Simulation summary

Formula	Space group	Case	Functional	Electron effective mass [m_e]	lab value
zinc-blende ZnS	-	biaxially strained by +1.6% in the (001) plane	r²SCAN	0.19	unstrained ZnS (zincblende, F-43m): electron mass 0.34 m_e (average mass at zone centre)
c-boron nitride	-	P = 4 GPa	r²SCAN	0.37	-
AlGaN$_2$	#156	(0001) in-plane biaxial strain of +2.4%, no out-of-plane cell relaxation	r2SCAN+D3(BJ)	0.23	-
calcite-type gallium borate	-	-	vdW-DF-cx	0.54	-
TiSiC$_2$	#115	biaxially strained by +1% in the (110) plane	BLYP	0.53	-
B3 zinc(II) oxide	-	-	GGA-PBE	0.12	ZnO (hexagonal (C6v), P63mc): electron mass 0.28 m_e (single crystal)